Calculated properties

Compound & Space group & Functional & 400–700 nm absorption cross section per volume of a sphere in water in the small-particle limit [μm²/μm³] & 700–1350 nm absorption cross section per volume of a sphere in water in the small-particle limit [μm²/μm³] \\
\hline
NH4InI3 & Pmm2, No. 25 & r²SCAN+rVV10 & 5.0 & 18 \\
Fe3Co5 & Im-3m, No. 229 & r2SCAN & 14 & 6.4 \\
Hf2CoGe2 & C2/m, No. 12 & r2SCAN & 13 & 5.3 \\
BaPt4In6 & P-6m2, No. 187 & r2SCAN & 23 & 3.9 \\